DFT results

| Formula | Symmetry | System | Theory | Remark | Result |
|---|---|---|---|---|---|
| tetragonal Rh3PtAl4 | P4/mmm, no. 123 | - | HSE | - | average DOS within approximately ±0.2 eV of the Fermi level 0.228 states/eV per atom |
| CaPtAs | P-6m2 | (11-20) surface, 10.5 Å film | GGA-PBEsol | - | average DOS within approximately ±0.2 eV of the Fermi level 0.438 states/eV per atom |
| MoRh4 | I4/m | (110) surface, 8.5 Å film | HSE12 | - | average DOS within approximately ±0.2 eV of the Fermi level 0.668 states/eV per atom |
| hexagonal SrMgAl4 | P6/mmm, no. 191 | (10-10) facet, d_slab = 4.0 Å | HSE | doubtful | average DOS within approximately ±0.2 eV of the Fermi level 0.271 states/eV per atom |
| rhombohedral SrRhZnIn | R3m, no. 160 | (11-20) facet, d_slab = 8.8 Å | r²SCAN | - | average DOS within approximately ±0.2 eV of the Fermi level 0.659 states/eV per atom |
| PdAuAl4 | - | (101) film, about 14 Å thick ({111} on the underlying cubic axes) | HSE | doubtful | average DOS within approximately ±0.2 eV of the Fermi level 0.373 states/eV per atom |
| Ti6C5 | - | (110)-oriented slab, ~9 Å thick, outermost Ti replaced by Nb | HSE | - | average DOS within approximately ±0.2 eV of the Fermi level 0.301 states/eV per atom; spin polarisation in the vicinity of the Fermi level 11.07 %; maximum spin magnetic moment on a single atom 0.184 μ_B |
| tetragonal Ti2Co | I4/mcm, no. 140 | (100) facet, d_slab = 8.7 Å | HSE | - | average DOS within approximately ±0.2 eV of the Fermi level 0.667 states/eV per atom |
| rhombohedral Rh2NiAl4 | R-3m, no. 166 | (10-11) facet, d_slab = 14.1 Å | r²SCAN | - | average DOS within approximately ±0.2 eV of the Fermi level 0.328 states/eV per atom |
| tetragonal ScHf2Si2 | P4/mbm, no. 127 | - | r²SCAN | - | average DOS within approximately ±0.2 eV of the Fermi level 0.887 states/eV per atom |
| hexagonal Ca3PtGa3Sn2 | P-62m, no. 189 | (10-10) facet, d_slab = 12.5 Å | v2-sregTM | - | average DOS within approximately ±0.2 eV of the Fermi level 0.496 states/eV per atom |
| monoclinic Pt5In | C2/m, no. 12 | (010) facet, d_slab = 8.5 Å | HSEsol | - | average DOS within approximately ±0.2 eV of the Fermi level 0.688 states/eV per atom |
| monoclinic TiIrZn2 | P2_1/m, no. 11 | (100) facet, d_slab = 9.9 Å | GGA-PBEsol | - | average DOS within approximately ±0.2 eV of the Fermi level 0.625 states/eV per atom |
| HfN | P63/mmc | (10-10) surface, 5.4 Å film | vdW-DF-cx | - | average DOS within approximately ±0.2 eV of the Fermi level 0.434 states/eV per atom |
| tetragonal Sc2PdSi2 | P4/mbm, no. 127 | - | r²SCAN | - | average DOS within approximately ±0.2 eV of the Fermi level 0.518 states/eV per atom |
| tetragonal SrAg2GaSi | I4mm, no. 107 | (100) facet, d_slab = 6.7 Å | r²SCAN | - | average DOS within approximately ±0.2 eV of the Fermi level 0.526 states/eV per atom |
| orthorhombic ScPdIn2 | Cmcm, no. 63 | (001) facet, d_slab = 10.9 Å | HSE12s | - | average DOS within approximately ±0.2 eV of the Fermi level 0.478 states/eV per atom |
| V4Mo5 | I4/mmm | (110) surface, 19.4 Å film | HSE | - | average DOS within approximately ±0.2 eV of the Fermi level 0.567 states/eV per atom |
| PtSn4-type IrSn4 | - | - | vdW-DF-cx | doubtful | average DOS within approximately ±0.2 eV of the Fermi level 0.387 states/eV per atom |
| tetragonal MoMn2Ga | P4/mmm, no. 123 | (110) facet, d_slab = 6.3 Å | WC | doubtful | average DOS within approximately ±0.2 eV of the Fermi level 1.232 states/eV per atom; spin polarisation in the vicinity of the Fermi level 7.29 %; maximum spin magnetic moment on a single atom 3.424 μ_B |
| hexagonal Hf2AlB6 | P6/mmm, no. 191 | (10-10) facet, d_slab = 13.9 Å | HSE | - | average DOS within approximately ±0.2 eV of the Fermi level 0.235 states/eV per atom |
| RhInBi | F-43m | (110) surface, 20.5 Å film | HSE | - | average DOS within approximately ±0.2 eV of the Fermi level 0.377 states/eV per atom |
| monoclinic TaNi4Ga | C2/m, no. 12 | (100) facet, d_slab = 4.2 Å | vdW-DF3-opt1 | - | average DOS within approximately ±0.2 eV of the Fermi level 0.639 states/eV per atom |
| tetragonal Zr2Sb | I4/mmm, no. 139 | - | TM | - | average DOS within approximately ±0.2 eV of the Fermi level 0.726 states/eV per atom |